Computed values

## orthorhombic perovskite sodium uranate(V)
r2SCAN+U results
energy to give off O2: 6.79 eV per molecule
mass that the first step gives off as O2: 1.7 %

## barium copper oxide (BaCu3O4) (No. 65)
r²SCAN results
remark: the crystal is unstable
energy to give off O2: 2.97 eV per molecule

## monoclinic zinc metasilicate pyroxene, species: O2
r²SCAN results
energy to give off O2: 6.78 eV per molecule
mass that the first step gives off as O2: 11.3 %

## bismuth tungsten oxide (Bi17W3O34) (No. 1), species: O2
r²SCAN results
energy to give off O2: 4.28 eV per molecule
mass that the first step gives off as O2: 5.5 %

## Ba3ScIr2O9 (P63/mmc)
r²SCAN results
energy to give off O2: 3.55 eV per molecule
mass that the first step gives off as O2: 1.9 %

## tin tungsten oxide (Sn3WO6) (No. 148)
HSE06 results
remark: the crystal is unstable
energy to give off O2: 3.65 eV per molecule

## bismuth cadmium vanadium oxide (BiCd2VO6) (No. 36)
r²SCAN results
energy to give off O2: 4.81 eV per molecule
mass that the first step gives off as O2: 4.1 %

## scheelite-type hafnium germanate, species: O2
r²SCAN results
energy to give off O2: 5.56 eV per molecule
mass that the first step gives off as O2: 10.2 %

## iron uranate (No. 29)
r2SCAN+U results
remark: the crystal is unstable
energy to give off O2: 1.58 eV per molecule

## PZT 50/50 (No. 99)
r2SCAN+U results
remark: the crystal is unstable
energy to give off O2: 4.87 eV per molecule

## barium strontium tungsten oxide (Ba2SrWO6) (No. 12), species: O2
r²SCAN results
energy to give off O2: 8.67 eV per molecule
mass that the first step gives off as O2: 7.5 %

## NiSnTeO6 (P-31c)
r2SCAN+U results
remark: the crystal is unstable
energy to give off O2: 1.92 eV per molecule

## ruthenium iridium oxide (Ru3IrO8) (No. 71)
r²SCAN results
energy to give off O2: 2.93 eV per molecule
mass that the first step gives off as O2: 5.1 %

## barium neptunium oxide (BaNpO4) (No. 57)
r2SCAN+U results
energy to give off O2: 3.86 eV per molecule
mass that the first step gives off as O2: 1.8 %

## magnesium manganese tungsten oxide (Mg2MnWO6) (No. 146)
r2SCAN+U results
remark: the crystal is unstable
energy to give off O2: 6.28 eV per molecule

## vanadomalayaite (CaVSiO5)
r2SCAN+U results
energy to give off O2: 4.34 eV per molecule
mass that the first step gives off as O2: 3.6 %

## strontium iron uranium oxide (Sr2FeUO6) (No. 14)
r2SCAN+U results
remark: the crystal is unstable
energy to give off O2: 5.44 eV per molecule

## silver(III) oxide (No. 43)
HSE06 results
remark: the crystal is unstable
energy to give off O2: -1.57 eV per molecule

## BaTi2O5 (Pnma)
r2SCAN+U results
remark: the crystal is unstable
energy to give off O2: 8.20 eV per molecule

## Cd2TeO5 (No. 15)
r²SCAN results
remark: the crystal is unstable
energy to give off O2: 1.25 eV per molecule

## lead titanium oxide (Pb8Ti8O23) (No. 6)
r2SCAN+U results
remark: the crystal is unstable
energy to give off O2: 4.39 eV per molecule

## GaRuO4 (P21/c)
r²SCAN results
remark: the crystal is unstable
energy to give off O2: 0.02 eV per molecule

## AgAlSi3O8 (No. 2), species: O2
r²SCAN results
energy to give off O2: 3.43 eV per molecule
mass that the first step gives off as O2: 3.0 %

## copper nickel oxide (CuNi2O4) (No. 2)
r²SCAN results
remark: the crystal is unstable
energy to give off O2: -1.52 eV per molecule